Simulation summary

AM05 gives NaAgBr₂ (space group P4/mmm, No. 123) (remark: doubtful: it includes the strain energy of another functional's geometry) an AgBr–NaBr mixing energy (Fm3̄m endmembers as reference) of 4.171 meV per atom.